Calculated properties

According to RPBE, a Si dangling bond (backed by two Si and one Ge, a centre of the Pb family) near the interface of SiO2 on strained Si0.5Ge0.5(001), lattice-matched in-plane to Si (0.9 Å into the Si0.5Ge0.5 from interface 1, total charge 0, reaction: Si-H → bare Si + H in a nearby bond) (remark: one path at one site in one model; more than one step, with one saddle converged; the same calculation in HSE06 missed its lab check) has an E_a (forward) of 2.31 eV. At the HISS level, a near-interface O dangling bond bonded to two Hf for a-HfO2 on 1L-MoS2 (1.2 Å into the amorphous HfO2 from interface 1, total charge 0, reaction: O-H → bare O + H on a nearby anion) (remark: one path at one site in one model; not checked against measurements) shows an E_a (forward) of 1.02 eV, a reverse reaction barrier of 0.20 eV and a reaction energy, ΔE of 0.82 eV.